{"formula": "Si₃Ge₂Sn", "sg": "Imm2, orthorhombic", "case": "neutral Ge vacancy (V_Ge) (next to 4 Si), 30-atom supercell, elemental reference states", "xc": "DFT-PBE", "remark": "doubtful: it includes the strain energy of another functional's geometry", "E_form [eV]": 0.7}
{"formula": "V₄Co₃Ni₅Sn₄", "sg": "P-43m, cubic", "xc": "DFT-PBE", "computed band gap Eg [eV]": 0.0}
{"formula": "MgSn₂O₃", "sg": "Cmme, orthorhombic", "case": "sheet, 2-layer slab", "xc": "r²SCAN+D3(BJ)", "ionisation energy [eV]": 4.3}
{"formula": "PdNiGeSi", "sg": "Pm", "case": "Bi substituting for Ge (next to 2 Ge, 2 Ni and 4 Pd), 1 in 8", "xc": "DFT-PBEsol", "unit cell dimension a [Å]": 5.508, "cell parameter along the b axis [Å]": 3.411, "c-axis lattice parameter [Å]": 6.052, "average distance from the impurity site to the 8 nearest atoms [Å]": 2.753, "change in average atomic volume [%]": 2.907}
{"formula": "Al4PAs2Sb", "sg": "P3m1", "xc": "PBE0@PBE", "computed smallest valence-to-conduction band gap at the same k-point [eV]": 1.862}
{"formula": "Ge₅C", "sg": "P-62m, hexagonal", "case": "neutral C antisite on the Ge site (C_Ge) (next to 1 C), 36-atom supercell", "xc": "DFT-PBE", "DOS within ~0.4 eV of EF [states/eV per atom]": 0.109}
{"formula": "nickeline (nickel arsenide)", "sg": "P6₃/mmc, hexagonal", "case": "neutral As vacancy (V_As), Ni-rich limit, 32-atom supercell", "xc": "DFT-PBE", "E_form [eV]": 0.8}
{"formula": "GaAlO₃(0001) slab", "sg": "R-3, rhombohedral", "case": "4.5 Å thick", "xc": "WC", "ionisation energy [eV]": 6.0}
{"formula": "HfCoNiSi2", "sg": "C2/m", "case": "Au substituting for Co, 1 in 6", "xc": "DFT-PBEsol", "DOS within ~0.4 eV of EF [states/eV per atom]": 0.600, "spin polarisation near the Fermi level [%]": -1.87, "largest local magnetic moment (spin contribution) [μB]": 0.340}
{"formula": "indium sulfide (In₂S₃)", "sg": "R-3c, rhombohedral", "xc": "SevenNet-l3i5+D3(BJ) (machine-learned potential)", "formation energy from the elements [eV atom⁻¹]": -0.7, "experiment": "In2S3 (I41/amd): formation enthalpy = -355.6 kJ/mol (298 K)"}
{"formula": "TiTaSi₂(010) slab", "sg": "Immm, orthorhombic", "case": "4.5 Å thick", "xc": "DFT-PBE", "computed band gap Eg [eV]": 0.0}
{"formula": "ScInN₂", "sg": "Cm, monoclinic", "xc": "DFT-PBEsol", "average bond length from In to its 6 closest atoms [Å]": 2.304}
{"formula": "rock-salt nickel oxide", "xc": "DFT-PBE", "remark": "doubtful", "DOS within ~0.2 eV of EF [states/eV per atom]": 0.909, "average vF [10⁵ m/s]": 4.208}
{"formula": "InBAlAs3", "sg": "Imm2", "xc": "HSE06@PBE", "computed widest gap in the density of states around EF [eV]": 0.870, "computed HOMO-LUMO gap [eV]": 0.870}
{"formula": "HfZr₂N₃(10-10) slab", "sg": "P-3m1, trigonal", "case": "11.1 Å thick", "xc": "DFT-PBEsol", "avg. NN distance rNN [Å]": 2.163, "geometric slab thickness excluding atomic radii [Å]": 9.800, "minimum nearest-neighbour distance [Å]": 2.019}
{"formula": "Cd2AsCl", "sg": "P3m1", "case": "(11-20) surface, 6.6 Å film", "xc": "PBE+D3", "ionisation energy [eV]": 5.2}
{"formula": "tantalum monoboride (TaB)", "sg": "Fm-3m, cubic", "xc": "DFT-PBE", "unit cell dimension a [Å]": 4.595, "density [g cm⁻³]": 13.12, "avg. NN distance rNN [Å]": 2.298, "minimum nearest-neighbour distance [Å]": 2.298, "experiment": "TaB (Cmcm): density = 14.28 g/cm³"}
{"formula": "CsCl-type LaZn", "sg": "Pm-3m, cubic", "case": "In-for-Zn substitution (In_Zn), substituted fraction x = 1/16", "xc": "vdW-DF2", "DOS within ~0.4 eV of EF [states/eV per atom]": 0.946}
{"formula": "Mg₂ZnS₃(11-20) slab", "sg": "P-3m1, trigonal", "case": "9.1 Å thick", "xc": "DFT-PBEsol", "electron affinity χ [eV]": 4.0}
{"formula": "L12 ScIn3", "sg": "Pm-3m", "case": "(111) surface, 7.7 Å film", "xc": "DFT-PBE", "remark": "doubtful: it includes the strain energy of another functional's geometry", "surface energy per unit area [J m-2]": 0.6}
{"formula": "rhombohedral bismuth(11-20) slab", "case": "6.9 Å thick", "xc": "r²SCAN+rVV10", "computed smallest valence-to-conduction band gap at the same k-point [eV]": 0.514, "experiment": "bulk Bi (R-3m): smallest direct gap = 0.01 eV (0 K, L-point gap of a semimetal, indirect band overlap)"}
{"formula": "scandium tantalate (ScTaO₄)", "sg": "Cmmm, orthorhombic", "case": "(100) surface plane, 6.7 Å thick", "xc": "PET-OMAD-S (machine-learned potential)", "surface energy per unit area [J m-2]": 1.5}
{"formula": "Zn₃STe₂", "sg": "I-4m2, tetragonal", "xc": "DFT (LDA)", "me* [m_0]": 0.11}
{"formula": "NbW₃Se₃STe₄", "sg": "Pm, monoclinic", "xc": "PET-OMat-S (machine-learned potential)", "remark": "doubtful: it includes the strain energy of another functional's geometry", "ΔE_mix vs. Pm NbW₃Se₄Te₄ and Pm NbW₃S₄Te₄ [meV per atom]": 1.053}